- Ba2LuVO6 in Fm-3m: DFT-PBEsol static dielectric constant 85.3